DFT results

SrGa2O4 in P21/m
functional: DFT-HSE06
calculated smallest direct gap: 5.038 eV

Ge2As2Te5 in #164, under uniaxial strain of -1.5% in the [11-20] direction
functional: rVV10
lowest optical phonon at the zone centre (negative if imaginary): -77.54 cm⁻¹

Ba2TiCuN in #123
functional: vdW-DF-cx
volume: 26 Å³/atom

MnFeSe2 in #115
functional: DFT-HSE06
density of states within about 0.2 eV of the Fermi level: 0.205 states/eV per atom
spin polarisation near the Fermi level: 96.88 %
largest spin moment on one atom: 4.002 μB